Task: estimate the DFT (r2SCAN) result for Zn4PtPd2 (Cmmm).
Answer: V_zz at the Pt nucleus 21.8 ×10²¹ V/m² and asymmetry parameter of the electric field gradient at Pt 0.47

Q: What does DFT (r2SCAN) give for HfPtAg (P4/nmm)?
A: The V_zz at the Hf nucleus is 6.45 ×10²¹ V/m², the modulus of the hafnium nuclear quadrupole coupling e²Qq/h is 526 MHz, the frequency of the uppermost Hf NQR line is 113 MHz, the V_zz at the Pt nucleus is -20.5 ×10²¹ V/m² and the asymmetry parameter of the electric field gradient at Pt is 0.00.

Task: estimate the DFT (r2SCAN) result for Ti2NiIrCu2Ga2 (P-4m2).
Answer: V_zz at the Ir nucleus 0.49 ×10²¹ V/m², asymmetry parameter of the electric field gradient at Ir 0.00, modulus of the iridium nuclear quadrupole coupling e²Qq/h 9.76 MHz and frequency of the uppermost Ir NQR line 4.88 MHz

Q: What does DFT (r2SCAN) give for Zn3AuNa2 (R-3m)?
A: The V_zz at the Au nucleus is -12.2 ×10²¹ V/m² and the asymmetry parameter of the electric field gradient at Au is 0.00.

Task: estimate the DFT (r2SCAN) result for NiY2La (Pnma).
Answer: V_zz at the Ni nucleus 9.07 ×10²¹ V/m², asymmetry parameter of the electric field gradient at Ni 0.51, modulus of the nickel nuclear quadrupole coupling e²Qq/h 35.5 MHz and frequency of the uppermost Ni NQR line 18.5 MHz

Task: estimate the DFT (r2SCAN) result for Sn2AuPtSr (P4/nmm).
Answer: V_zz at the Pt nucleus -2.05 ×10²¹ V/m² and asymmetry parameter of the electric field gradient at Pt 0.00

Q: What does DFT (r2SCAN) give for Al3PtSc2 (R-3m)?
A: The V_zz at the Pt nucleus is 6.69 ×10²¹ V/m² and the asymmetry parameter of the electric field gradient at Pt is 0.00.

Task: estimate the DFT (r2SCAN) result for AuAgPt2 (R-3m).
Answer: V_zz at the Pt nucleus -6.15 ×10²¹ V/m², asymmetry parameter of the electric field gradient at Pt 0.00, V_zz at the Au nucleus -2.09 ×10²¹ V/m² and asymmetry parameter of the electric field gradient at Au 0.00

Q: What does DFT (r2SCAN) give for InAuBa3 (Fmmm)?
A: The V_zz at the Au nucleus is -4.07 ×10²¹ V/m², the asymmetry parameter of the electric field gradient at Au is 1, the modulus of the gold nuclear quadrupole coupling e²Qq/h is 53.8 MHz and the frequency of the uppermost Au NQR line is 31.0 MHz.

Q: What does DFT (r2SCAN) give for Au3Na4CsF12 (Im-3)?
A: The V_zz at the Au nucleus is -4.53 ×10²¹ V/m².

Q: What does DFT (r2SCAN) give for Sn4PtRh3La2 (P-4m2)?
A: The V_zz at the Pt nucleus is 4.70 ×10²¹ V/m² and the asymmetry parameter of the electric field gradient at Pt is 0.00.

Task: estimate the DFT (r2SCAN) result for IrLaCaGe2 (C2/m).
Answer: V_zz at the Ir nucleus 16.9 ×10²¹ V/m², asymmetry parameter of the electric field gradient at Ir 0.02, modulus of the iridium nuclear quadrupole coupling e²Qq/h 333 MHz and frequency of the uppermost Ir NQR line 167 MHz